Compound, System, Theory, Remark, Energy of the reaction-path starting point relative to the neutral dangling bond and HCl at infinite separation [eV]
"near-interface trivalent silicon (two Si back bonds, one O back bond), SiO2 on Si(001)", "1.2 Å into the Si from interface 1, total charge 0, reaction: Si• + HCl → Si-Cl + H", r2SCAN+rVV10, "one path at one site in one model; the released atom ends up bonded, not free; an end point may not be fully relaxed; the path dips below its start; not checked against measurements", 0.04